First-principles data

Within HSE06, Cs2NbSeS2 (C2/m, monoclinic) is found to have a computed direct band gap of 2.07 eV and a computed Eg (with SOC) of 1.82 eV. V3Al7 (C2/m, monoclinic) was studied in r2SCAN, where its density of states at the Fermi energy equals 0.45 per eV per atom. WNi4Rh (C2/m, monoclinic) was studied in r2SCAN, where its ⟨q_Bader⟩(W) equals 0.84 e, its ⟨q_Bader⟩(Ni) equals -0.10 e and its ⟨q_Bader⟩(Rh) equals -0.43 e. Y6Ge2AsS3 (C2/m) was studied in r2SCAN, where its mean energy of the filled arsenic 4s states measured from the Fermi level equals -11.16 eV, its arsenic 4p occupation number per atom equals 4.0, its mean energy of the filled arsenic 4p states measured from the Fermi level equals -3.01 eV, its sulfur 3p occupation number per atom equals 4.7 and its mean energy of the filled sulfur 3p states measured from the Fermi level equals -4.84 eV. Bi4O5F2 (P-1, triclinic) was studied in r2SCAN, where its fluorine 2p occupation number per atom equals 5.6 and its barycentre of the filled part of the F 2p band referenced to the valence band edge Ev equals -4.28 eV. Mg15Cu (P-6m2, hexagonal) was studied in r2SCAN, where its absorption cross section per unit volume of a small sphere in water from 400 to 700 nm equals 4.8 μm²/μm³ and its absorption cross section per unit volume of a small sphere in water from 700 to 1350 nm equals 1.0 μm²/μm³. Ca2RhH5 (I4mm, tetragonal) was studied in r2SCAN, where its nearest-neighbour Rh–H distance equals 1.66 Å and its nearest-neighbour Ca–H distance equals 2.52 Å. In7Cr9S24 (Cm) was studied in r2SCAN, where its elastic stiffness constant C44 equals 26.6 GPa, its elastic stiffness constant C55 equals 28.9 GPa, its elastic stiffness constant C66 equals 34.7 GPa, its elastic stiffness constant C15 equals -10.7 GPa, its elastic stiffness constant C25 equals 9.6 GPa and its elastic stiffness constant C35 equals -2.0 GPa.